Computed values

Q: What does r²SCAN give for InAs:Sn (F-43m, [Sn] = 1.1×10²¹ cm⁻³, 6.25% of the In sublattice) (regular array of uncharged dopant atoms, r2SCAN+rVV10-optimized cell of the undoped host, spin-orbit effects omitted) (remark: the same calculation in HSE06 missed its lab check)?
A: The Moss–Burstein shift from rigid-band filling of the pure host to the same electron concentration is 1.569 eV, the optical effective mass of the undoped host in the rigid-band approximation at the same electron concentration is 0.256 mₑ and the unscreened plasma energy of the undoped host in the rigid-band approximation at the same electron concentration is 2.45 eV.